Rh2ZrAl in Fm-3m by DFT (r2SCAN) (remark: the magnetic order is undecided) => magnetic moment 0.06 μB per atom
Rb2NaGaP2 in Ibam by r²SCAN+rVV10 => magnetic moment 0.00 μB per atom